First-principles data

Calculations on tetragonal As3GaIn4P2 in I-4m2, #119 with DFT-PBEsol (remark: without LO-TO splitting) yield a highest Γ-point phonon frequency of 319 cm⁻¹.
With DFT-HSE06, we obtain for monoclinic Ge2InKO6 in C2/c, #15 a calculated bandgap energy of 4.4 eV.
Calculations on Cd8SeTe7 in P-42m with DFT-PBEsol yield an atomic volume of 33 A^3/atom.
Calculations on cubic Pd3Zr in Pm-3m, #221 with DFT-PBEsol yield a near-Fermi-level density of states (DOS, window half-width ≈ 0.2 eV) of 0.396 states/eV per atom and a ⟨vF⟩ of 2.612 10⁵ m/s.
Calculations on orthorhombic InVO4 (indium vanadate) in Cmcm, #63 with DFT-HSE06 yield a calculated minimum direct band gap of 4.712 eV.
With HLE17, we obtain for monoclinic CrGaNbO8V in Cm, #8 a calculated bandgap energy of 2.3 eV.
With PET-OMat-S (machine-learned potential), we obtain for tetragonal Lu2NiRh in P4/mmm, #123 a VRH shear modulus G of 45.32 GPa, a polycrystalline Young's modulus (Hill) of 119.0 GPa, an elastic constant C11 of 179.3 GPa, an elastic constant C12 of 68.21 GPa, an elastic constant C13 of 73.12 GPa and an elastic constant C33 of 167.7 GPa.
Calculations on Sc2PdAl3 in R-3m with MS1 yield a calculated bandgap energy of 0.0 eV.
With DFT (LDA), we obtain for monoclinic OSe2VY in C2/m, #12 (at 2.5 GPa) a magnetic moment per atom of 0.4 μ_B/atom.
Calculations on ZrAu2Al in P63/mmc with DFT-PBEsol yield an atomic volume of 18 A^3/atom.
Calculations on rhombohedral Al2GaInN4 in R-3m, #166 (-3% uniaxial strain along [0001]) with DFT-r2SCAN yield a mean ε_trans of 0.475 %.
With AM05, we obtain for orthorhombic Cd2Te3Zn in Cmc21, #36 an atomic volume of 32 A^3/atom.